Zr$_6$CoRh (I4/mmm, tetragonal) was studied in DFT-r2SCAN, where its real permittivity ε′ at 633 nm equals -6.0 and its imaginary part of the dielectric function at 633 nm equals 25.
Within DFT-r2SCAN, Ba$_2$Pd$_4$AgIn$_3$ (P$\bar{4}$m2, tetragonal) is found to have a real permittivity ε′ at 633 nm of -9.0 and an imaginary part of the dielectric function at 633 nm of 12.
Within DFT-r2SCAN, CaRh2GaSn (P4/nmm) is found to have a real permittivity ε′ at 633 nm of -4.8 and an imaginary part of the dielectric function at 633 nm of 17.
CuAl (Pmmn, orthorhombic) was studied in DFT-r2SCAN, where its real permittivity ε′ at 633 nm equals -11 and its imaginary part of the dielectric function at 633 nm equals 35.
Within DFT-r2SCAN, Ba$_3$Ag$_2$Ge$_2$ (C2/m, monoclinic) is found to have a real permittivity ε′ at 633 nm of 4.3 and an imaginary part of the dielectric function at 633 nm of 13.
Within DFT-r2SCAN, Ba$_6$Au$_5$Ge (Cmmm, orthorhombic) is found to have a real permittivity ε′ at 633 nm of -4.6 and an imaginary part of the dielectric function at 633 nm of 7.0.
Within r²SCAN+rVV10, Cu$_5$SeS$_2$ (I4/mmm, tetragonal) is found to have a real permittivity ε′ at 633 nm of 10 and an imaginary part of the dielectric function at 633 nm of 6.0.
SmNiB4 (I4/mmm) was studied in DFT-r2SCAN, where its real permittivity ε′ at 633 nm equals 1.5 and its imaginary part of the dielectric function at 633 nm equals 16.